Q: What does hybrid DFT (HSE06) give for InGa$_{4}$P$_{4}$Sb (space group #160)?
A: The computed E$_{g}$ is 0.56 eV.

Task: estimate the DFT (PBEsol) result for Ta$_{2}$VIr$_{3}$Rh$_{3}$Zn$_{3}$ (space group #44).
Answer: computed E$_{g}$ 0.00 eV